Mo1 Ni8 V1 (P4/m, No. 83) was studied in r²SCAN, where its density of states within about 0.2 eV of the Fermi level equals 1.114 states/eV per atom. Within HSE06, Ge1 In1 Sc1 (Cmcm, No. 63) is found to have a density of states within about 0.2 eV of the Fermi level of 0.266 states/eV per atom, a shear modulus (Hill average) of 34.68 GPa, a Young's modulus (Hill average) of 90.17 GPa, a Poisson's ratio (Hill average) of 0.300, a longitudinal speed of sound in a polycrystal of 4.438 km/s and a transverse speed of sound in a polycrystal of 2.371 km/s. Al1 O4 W1 (Cmmm, No. 65) ((001)-plane biaxial strain: +1.5%) was studied in SCAN, where its density of states within about 0.2 eV of the Fermi level equals 0.155 states/eV per atom. Cu1 P4 Pd3 Sr2 (P4̄m2, No. 115) ((001)-plane biaxial strain: +1.5%) was studied in r²SCAN (remark: doubtful), where its density of states within about 0.2 eV of the Fermi level equals 0.382 states/eV per atom and its energy relative to the unstrained cell equals 3.470 meV/atom.